Simulation summary

1. monoclinic Sr3O2I2 (space group C2/m): r2SCAN+rVV10 O 2p PDOS per atom integrated over occupied states 5.4, DOS-weighted average of E − E_VBM over occupied O 2p states -0.70 eV, I 5p PDOS per atom integrated over occupied states 5.7, DOS-weighted average of E − E_VBM over occupied I 5p states -2.17 eV
2. rhombohedral GdHBrF (space group R-3m): r2SCAN+rVV10 shifted to the HSE06 gap long-wavelength refractive index 1.91, ε_inf 3.64, index of refraction at 589 nm 1.94, static electronic birefringence 0.077, double refraction for 589 nm light 0.084, Abbe number 42
3. monoclinic RhAu2Sn4 (space group C2/m): DFT (r2SCAN) E_form -0.24 eV atom⁻¹
4. hexagonal Mg14NbBi (space group P-6m2): DFT (r2SCAN) Nb 4d partial density of states at the Fermi level per eV per Nb atom 1.49, Bi 6s partial density of states at the Fermi level per eV per Bi atom 0.016, Bi 6p partial density of states at the Fermi level per eV per Bi atom 0.40
5. cubic double perovskite Sr2NiWO6: r2SCAN+U energy separation to the next valence band of the same spin 0.00 eV
6. SrZrO3 (space group R-3c): DFT (r2SCAN) magnitude of the Zr quadrupole coupling constant 9.58 MHz, highest NQR transition frequency for Zr 2.88 MHz, electric field gradient (EFG) V_zz at oxygen nuclei 1.44 ×10²¹ V/m², η of the EFG at O 0.65, magnitude of the O quadrupole coupling constant 0.889 MHz, highest NQR transition frequency for O 0.249 MHz
7. tetragonal Y2Pt3CuSi4 (space group P-4m2): DFT (r2SCAN) shortest Pt–Si bond length 2.40 Å, shortest Cu–Si bond length 2.44 Å, shortest Y–Si bond length 3.13 Å
8. KEu2MoO6 (space group C2/m): DFT (r2SCAN) intraband plasma frequency 0.32 eV, root-mean-square Fermi velocity 0.22 ×10⁵ m/s, ρλ 123 ×10⁻¹⁶ Ω m², plasma frequency along the direction where it is lowest 0.24 eV, maximum plasma frequency 0.40 eV, resistivity–mean free path product along the best axis 84.4 ×10⁻¹⁶ Ω m²
9. tetragonal TcAuAl2 (space group P4/mmm): DFT (r2SCAN) average QTAIM charge of Tc -1.76 e, average QTAIM charge of Au -2.06 e, average QTAIM charge of Al 1.91 e
10. tetragonal VPt2Ag (space group P4/mmm): DFT (r2SCAN) E_form -0.41 eV atom⁻¹
11. LaY6Pd3 (space group Cmc21): DFT (r2SCAN) La 5d PDOS per atom integrated over occupied states 2.4, normalized first moment of the occupied La 5d projected density of states about E_F -1.40 eV, La 4f PDOS per atom integrated over occupied states 0.1, normalized first moment of the occupied La 4f projected density of states about E_F -1.48 eV, Y 4d PDOS per atom integrated over occupied states 1.9, normalized first moment of the occupied Y 4d projected density of states about E_F -1.55 eV
12. Ag2NiGaF7 weberite: hybrid DFT (HSE06) theoretical band-gap energy 3.65 eV
13. Na6FeCl8 (space group Fm-3m): hybrid DFT (HSE06) theoretical minimum direct band gap 3.96 eV
14. LaHfZn2 (space group P4/mmm): DFT (r2SCAN) magnitude of the Hf quadrupole coupling constant 1547 MHz, highest NQR transition frequency for Hf 331 MHz, electric field gradient (EFG) V_zz at zinc nuclei -0.14 ×10²¹ V/m², η of the EFG at Zn 0.00, magnitude of the Zn quadrupole coupling constant 0.402 MHz, highest NQR transition frequency for Zn 0.121 MHz
15. trigonal Nb3Te2Se4 (space group P3m1): r2SCAN+rVV10 crystallographic density D_x 6.30 g/cm³
16. orthorhombic Mg2(O2)F5 (space group Cmmm): hybrid DFT (HSE06) theoretical minimum direct band gap 2.25 eV
17. monoclinic Y8C3As2 (space group C2/m): DFT (r2SCAN) Y 4d PDOS per atom integrated over occupied states 1.9, C 2p PDOS per atom integrated over occupied states 3.4, normalized first moment of the occupied C 2p projected density of states about E_F -2.14 eV, As 4s PDOS per atom integrated over occupied states 1.5, normalized first moment of the occupied As 4s projected density of states about E_F -10.93 eV, As 4p PDOS per atom integrated over occupied states 4.0
18. trigonal Zr3Co8Au (space group P3m1): DFT (r2SCAN) intraband plasma frequency 2.41 eV, root-mean-square Fermi velocity 1.66 ×10⁵ m/s, ρλ 16.7 ×10⁻¹⁶ Ω m², plasma frequency along the direction where it is lowest 2.39 eV, maximum plasma frequency 2.42 eV, resistivity–mean free path product along the best axis 16.3 ×10⁻¹⁶ Ω m²
19. SrAgAuIn (space group R3m): DFT (r2SCAN) energy width ΔE of the hyperbolic window 0.00 eV, average interband ε₂ between 800 and 2500 nm 25
20. monoclinic Ba3Pt4Ga2 (space group C2/m): DFT (r2SCAN) abs. cross section per particle volume (small sphere in water, 400–700 nm) 18 μm²/μm³, abs. cross section per particle volume (small sphere in water, 700–1350 nm) 6.7 μm²/μm³
21. Ce2MnO4 (space group Fd-3m): hybrid DFT (HSE06) theoretical band-gap energy 1.88 eV
22. trigonal K3H2I (space group P-3m1): r2SCAN+rVV10 shifted to the HSE06 gap direct absorption onset at α = 1 μm⁻¹ 4.64 eV, theoretical offset of the absorption onset above the band gap 0.12 eV, direct absorption onset at α = 10 μm⁻¹ 4.73 eV, direct contribution to the absorption coefficient at 589 nm 0.00 per μm, ideal PCE at 0.5 μm absorber thickness (direct transitions only) 0.0 %
23. CoRuIr2O8 (space group Cmmm): r2SCAN+U maximum local spin magnetic moment μ_spin within a sphere 2.41 μB
24. monoclinic Ba2Sn2Sb2P (space group C2/m): r2SCAN+rVV10 intraband plasma frequency 2.15 eV, root-mean-square Fermi velocity 4.70 ×10⁵ m/s, ρλ 56.5 ×10⁻¹⁶ Ω m², plasma frequency along the direction where it is lowest 1.48 eV, maximum plasma frequency 2.68 eV, resistivity–mean free path product along the best axis 36.3 ×10⁻¹⁶ Ω m²